Calculated properties

1. Nb5Cr4Al in P4/mmm, neutral Al-on-Nb antisite (8-fold site), 40-atom cell, from the pure elements: PBEsol defect formation enthalpy ΔH_f 0.45 eV